1. Bi2C4K6O16S [Fd-3, #203]: PBEsol ΔH_f -1.6 eV per atom
2. CoNiSi2Ti2 [R3m, #160], +1% biaxial strain in the (0001) plane: PBEsol E_strained − E_unstrained 1.652 meV per atom, direction-averaged in-plane stress σ_ip (positive for tension) 1.862 GPa
3. N (nitrogen) [P-1, #2]: rev-vdW-DF2 (remark: doubtful) reciprocal of the direction-averaged inverse hole effective mass 5.077 mₑ
4. Co7W [Fm-3m, #225], +2% biaxial strain in the (001) plane, other dimensions held: HSE06 DOS within ~0.2 eV of E_F 0.451 states/eV per atom, spin polarization around the Fermi energy 59.46 %, largest single-site spin moment (m_max) 1.914 Bohr magnetons
5. Fe2PtPdNi2 [P4/mmm]: HSE06 (remark: doubtful: it relaxed to a cell whose proportions differ from the given one's by over 8%) atomic volume 13 Å3/atom
6. W3Zr [Immm, #71]: PET-OMAD-S (machine-learned potential) min. optical phonon freq. at Γ (imag. as negative) 130.0 1/cm
7. CoAg [R-3m], spins ferromagnetic: PBEsol unit-cell edge length a 2.671 angstrom, unit cell dimension c 13.32 angstrom, calculated density 10.10 g cm⁻³, ⟨d_NN⟩ 2.671 angstrom
8. ordered Ga0.5Al0.5P0.5Sb0.5 [P3m1, #156]: LDA atomic volume 24 Å3/atom